DFT results

Task: estimate the r²SCAN result for InZr8 in I4/mmm.
Answer: softest optical mode frequency at q = 0 (negative if unstable) 80.58 cm-1

Q: What does GGA-PBEsol give for Ge2Si2C in R3m (+2.4% biaxial strain in the (0001) plane)?
A: The softest optical mode frequency at q = 0 (negative if unstable) is 50.45 cm-1.